Calculated properties

Rb2B2P2O9 in P-1 was studied in r²SCAN, where its cell volume per atom equals 13.0 Å3/atom.
Cs2TiO2S in Cmcm was studied in r²SCAN, where its cell volume per atom equals 23.2 Å3/atom.
Within r²SCAN, Mn2PdPt in I4/mmm is found to have a cell volume per atom of 14.7 Å3/atom.
Sc3Zr3CuTe2 in P-62m was studied in r²SCAN, where its cell volume per atom equals 22.0 Å3/atom.
Ba2Cu3CmO6 in P4/mmm was studied in r²SCAN, where its cell volume per atom equals 15.0 Å3/atom.
HoTm2YN4 in P2/m was studied in r²SCAN, where its cell volume per atom equals 14.1 Å3/atom.
Within r²SCAN+U, Na3Mg2CoO6 in C2/m is found to have a cell volume per atom of 10.2 Å3/atom.
Na2LaInI6 in R3 was studied in r²SCAN+rVV10, where its cell volume per atom equals 41.5 Å3/atom.